According to DFT-PBE, In_Cd in Mg2CdZn3O6 in P3m1, No. 156 (1/4 substitution) (remark: doubtful) has a substitution energy of 0.21 eV. At the PET-MAD-S 1.6 (machine-learned potential) level, Ca_Ba in barium monogermanide in Cmcm, No. 63 (1/16 substitution) shows a substitution energy of 0.23 eV. At the MACE-MPA-0+D3(BJ) (machine-learned potential) level, Ga_Zn (site 3 of 4) in MgZn7O8 in Amm2, No. 38 (1/14 substitution) shows a substitution energy of -0.56 eV. At the DFT-PBEsol level, C_N in In3NAs2 in P3m1, No. 156 (1/4 substitution) shows a substitution energy of 1.76 eV. According to vdW-DF2, S_N in layered hexagonal aluminium nitride (1/24 substitution) (remark: doubtful: it includes the strain energy of another functional's geometry) has a substitution energy of 5.93 eV. At the PBE+D3(BJ) level, Re_Mo (site 2 of 4) in Mo4S3Se2Te3 in P3m1, No. 156 (1/12 substitution) shows a substitution energy of 1.23 eV. According to PBE+D3(BJ), a substitutional vanadium impurity at the W site in WSnS2Se2 in P3m1, No. 156 (1/4 substitution) has a substitution energy of -0.55 eV. At the PET-OMAD-S (machine-learned potential) level, Si substituting for Ga in CuPt-ordered InGaAs2 in R3m (1 in 7) shows a substitution energy of 0.84 eV. According to DFT-r2SCAN, N_O in MgZnO2 in R-3m, No. 166 (biaxially strained by +2.4% in the (0001) plane ({111} in cubic notation), substituted fraction 1/14) (remark: doubtful: it includes the strain energy of another functional's geometry) has a substitution energy of 5.18 eV. According to DFT-r2SCAN, C_N (site 8 of 8) in Si5GeN8 in Cc, No. 9 (1/16 substitution) has a substitution energy of 3.64 eV. At the revPBE level, P substituting for Se in MoSeTe in P-6m2 (1 in 8) (remark: doubtful: it includes the strain energy of another functional's geometry) shows a substitution energy of 1.01 eV. At the AM05 level, In substituting for Cd in Y2CdS4 in I41/amd (1 in 4) (remark: doubtful: it includes the strain energy of another functional's geometry) shows a substitution energy of 0.46 eV. According to WC, In_Si in 2H-carborundum (1/18 substitution) (remark: doubtful: it includes the strain energy of another functional's geometry) has a substitution energy of 4.20 eV. According to PET-MAD-S 1.6 (machine-learned potential), Bi substituting for Ge (site 2 of 3) in Ge3Si5 in R3m (1 in 12) has a substitution energy of 1.54 eV. At the revPBE+D3(BJ) level, Bi_Mg (site 1 of 3) in CaMg7Si4 in P-43m, No. 215 (1/14 substitution) (remark: doubtful: it includes the strain energy of another functional's geometry) shows a substitution energy of 1.42 eV. According to MACE-MPA-0 (machine-learned potential), Nb_Zr in ZrWC2 in R-3m, No. 166 (1/7 substitution) has a substitution energy of 0.96 eV. According to DFT-r2SCAN, Mo_Ta in TaNb4N5 in P-6m2, No. 187 (1/4 substitution) has a substitution energy of 1.38 eV. According to DFT (LDA), Te_Sb (site 4 of 6) in InGaAlSb3 in Pmm2, No. 25 (1/12 substitution) (remark: doubtful: it includes the strain energy of another functional's geometry) has a substitution energy of 0.40 eV. At the PET-OMat-S (machine-learned potential) level, Zn substituting for Ga in InGaO3 in P63/mmc (1 in 6) shows a substitution energy of 2.32 eV. According to r2SCAN+D3(BJ), As_Se in WSSe in P-6m2, No. 187 (1/8 substitution) has a substitution energy of 1.72 eV. According to revPBE, F_O (site 2 of 4) in Ag2PdP2O7 in C2/c, No. 15 (1/14 substitution) (remark: doubtful: it includes the strain energy of another functional's geometry) has a substitution energy of 1.02 eV. At the SevenNet-l3i5 (machine-learned potential) level, Sn_Bi in a sheet of BiSbTe3 (1/4 substitution) shows a substitution energy of 0.08 eV. At the DFT-r2SCAN level, Sn_In in Y2Sc2InN5 in R3m, No. 160 (1/4 substitution) (remark: doubtful) shows a substitution energy of 0.55 eV. At the DFT-PBE level, As substituting for S (site 2 of 2) in Cd3SSeTe in P3m1 (1 in 6) shows a substitution energy of 1.70 eV. At the DFT-PBE level, Nb_Zr in ZrSiC2 in R3m, No. 160 (1/7 substitution) (remark: doubtful: it includes the strain energy of another functional's geometry) shows a substitution energy of 0.34 eV. At the rSCAN level, Se_F in potassium tetrafluoroaurate(III) in I4/mcm, No. 140 (1/16 substitution) (remark: doubtful: it includes the strain energy of another functional's geometry) shows a substitution energy of 3.61 eV. At the DFT-PBEsol level, As_S in Cd3S2Se in P-3m1, No. 164 (1/8 substitution) shows a substitution energy of 1.84 eV. At the DFT-PBE level, Ga substituting for In in zinc-blende InP in F-43m (1 in 16) shows a substitution energy of -0.25 eV. At the DFT-PBEsol level, Sn_Al in NaAlSi in P4/nmm, No. 129 (1/8 substitution) shows a substitution energy of 0.79 eV. According to DFT-PBEsol, Ga_Si in Ge2SiN4 in Imma, No. 74 (1/4 substitution) has a substitution energy of 3.57 eV. At the rev-vdW-DF2 level, Hf_Sc in ScNbCo2Sb2 in R3m, No. 160 (1/4 substitution) (remark: doubtful: it includes the strain energy of another functional's geometry) shows a substitution energy of 0.99 eV. According to DFT-PBE, Bi_Se in Cd2SSe in P3m1, No. 156 (1/9 substitution) (remark: doubtful: it includes the strain energy of another functional's geometry) has a substitution energy of 2.72 eV.